DFT-HSE06 run on hexagonal BN, pair made of Be at the B position and antisite B on the N sublattice (Be_B–B_N), at the measured lattice, charge 0, spin 1/2, about Cs symmetry, nucleus: B with 2 N at 1.41 to 1.47 Å and 1 B at 1.59 Å, 1.59 Å from the atom with the most spin, mean of 2 alike (remark: in a test radical the isotropic part was over 25% off the all-electron value) finished: isotropic hyperfine parameter a for ¹¹B = -22.6 MHz, axial part b of the boron-11 hyperfine tensor (where A∥ = a + 2b) = 3.40 MHz